With r²SCAN, we obtain for the V_Fe× defect (site 2 of 2) in hexagonal Al1 Fe6 Ge1 (P6̄m2) (24-atom host supercell) an average displacement of first-nearest-neighbor atoms away from the defect site of -0.014 Å and a max. displacement of host atoms of 0.096 Å.